Calculated properties

BiSbSTe2 [R3m, no. 160] by LDA (remark: without LO-TO splitting) -> top optical phonon 203 cm-1
ZrW2N3 [P-3m1, no. 164] by PET-OMAD-S (machine-learned potential) (remark: without LO-TO splitting) -> top optical phonon 615 cm-1